| Crystal | Case | Method | Remark | Result |
|---|---|---|---|---|
| Cu(111) with 9.1 nm⁻² of Cl added to the clean surface | one impact of a neutral 35 eV Ar atom, incidence angle 0° from the normal, aiming point displaced 0.1 Å from the centre of the widest gap between the outermost atoms, closest approach of the incident line 0.09 Å to Cu 0.5 Å down and 1.39 Å to Cu 2.5 Å down from the top, substrate temperature 0 K, depths taken below the uppermost host atom, with negative values above it | r²SCAN molecular dynamics | one trajectory, not a mean | gain in potential energy (at 1 fs) -0.06 eV; gain in potential energy (at 6 fs) -0.03 eV; gain in potential energy (at 11 fs) 0.17 eV; gain in potential energy (at 16 fs) 1.18 eV; gain in potential energy (at 21.4 fs) 13.12 eV; gain in potential energy (at 23.9 fs) 22.89 eV |
| wz-AlN:In,La with 16.7% In and 16.7% La as percentages of all cation sites | zero external stress, random alloy modelled by one Al₃₂In₈La₈N₄₈ SQS | LDA | not checked against measurements | lattice constant a 3.287 Å; lattice constant c 5.260 Å |